ωB97X-D3(BJ) gives gaseous Sn(hmds)⁺ (singlet, cation of: (bis(trimethylsilyl)amido)tin) a Hirshfeld charge on Sn of 0.74 e and a Hirshfeld charge on the bis(trimethylsilyl)amido ligand of 0.26 e.
ωB97X-D3(BJ) gives gaseous SnHBr (name: bromohydridotin) a Hirshfeld charge on Sn of 0.36 e, a Hirshfeld charge on H of -0.13 e and a Hirshfeld charge on Br of -0.23 e.